{"formula": "Sr2Pd4Al5", "sg": "Pnma", "xc": "DFT-r2SCAN", "mean Bader basin volume (Sr) [Å³]": 19.6, "mean Bader basin volume (Pd) [Å³]": 30.1, "mean Bader basin volume (Al) [Å³]": 11.5}
{"formula": "triclinic C₁₄H₁₁N₅", "sg": "P-1, No. 2", "xc": "r2SCAN+rVV10", "mean electron effective mass [electron masses]": 8.20}
{"formula": "orthorhombic InRbTe", "sg": "Cmcm, No. 63", "xc": "r2SCAN+rVV10", "volume [Å³ per atom]": 38.6}
{"formula": "monoclinic AlLa₃Ge", "sg": "C2/m, No. 12", "xc": "DFT-r2SCAN", "mean Bader charge (La) [e]": 0.99, "mean Bader charge (Al) [e]": -1.15, "mean Bader charge (Ge) [e]": -1.83}
{"formula": "tetragonal Sn₄AgNi₃Y₂", "sg": "P-4m2, No. 115", "xc": "DFT-r2SCAN", "colour CIELAB (L*)": 73, "colour CIELAB (a*)": -2, "colour CIELAB (b*)": 1, "colour CIELAB (C*)": 2}
{"formula": "Pd9GaSb2", "sg": "P4/mmm", "xc": "DFT-r2SCAN", "mean Bader basin volume (Pd) [Å³]": 15.8, "mean Bader basin volume (Ga) [Å³]": 12.4, "mean Bader basin volume (Sb) [Å³]": 16.9}
{"formula": "orthorhombic Ir₃NiY₄", "sg": "Pmmm, No. 47", "xc": "DFT-r2SCAN", "interband ε2 (3 eV)": 9.1, "interband ε2 (5 eV)": 11}
{"formula": "monoclinic InAc₂TbO₆", "sg": "P2₁/c, No. 14", "xc": "DFT-r2SCAN", "volume [Å³ per atom]": 15.5}
{"formula": "monoclinic ZnHgRbF₆", "sg": "C2/m, No. 12", "xc": "DFT-r2SCAN", "states at Fermi level with spin-orbit coupling [per eV per atom]": 0.28}
{"formula": "orthorhombic CuSc₃", "sg": "Cmcm, No. 63", "xc": "DFT-r2SCAN", "formation energy [eV per atom]": -0.10}
{"formula": "orthorhombic Ir₂Ru₃Nb₃", "sg": "Pmmm, No. 47", "xc": "DFT-r2SCAN", "electrons per atom (filled shells, Nb 4d)": 4.1, "band centre from the Fermi level (filled shells, Nb 4d) [eV]": -3.04, "electrons per atom (filled shells, Ru 4d)": 7.2, "band centre from the Fermi level (filled shells, Ru 4d) [eV]": -2.78, "electrons per atom (filled shells, Ir 5d)": 7.8, "band centre from the Fermi level (filled shells, Ir 5d) [eV]": -3.32}
{"formula": "triclinic EuLiAs₂O₇", "sg": "P1, No. 1", "xc": "DFT-HSE06", "theoretical band gap [eV]": 3.82}
{"formula": "hexagonal GaCaGe", "sg": "P6₃/mmc, No. 194", "xc": "DFT-r2SCAN", "resistivity times mean free path along worst axis [×10⁻¹⁶ Ω m²]": 64.4}
{"formula": "tetragonal SnRu₄Y₅", "sg": "P4/mmm, No. 123", "xc": "DFT-r2SCAN", "mean Bader charge (Y) [e]": 1.51, "mean Bader charge (Ru) [e]": -1.60, "mean Bader charge (Sn) [e]": -1.14}
{"formula": "tetragonal RaLi₂GeS₄", "sg": "I-42m, No. 121", "xc": "DFT-r2SCAN", "formation energy [eV per atom]": -1.42}
{"formula": "Ba2AgAu6Sn", "sg": "C2/m", "xc": "DFT-r2SCAN", "unscreened plasma energy of free electrons [eV]": 3.08, "least unscreened plasma energy over polarisations [eV]": 2.08, "plasmonic quality −ε1/ε2 at 633 nm": 0.55, "sunlight absorbed by an opaque piece [%]": 38, "daylight through a 10 nm film [%]": 33, "width of hyperbolic range [eV]": 0.00}